Task: estimate the DFT-HSE06 result for a silver dopant on a platinum site (Ag_Pt) (4-fold site) in tetragonal Ca2Pt3PdAl4 (P-4m2) (substituted fraction x = 1/12) (remark: doubtful: it includes the strain energy of another functional's geometry).
Answer: ΔE_sub 2.24 eV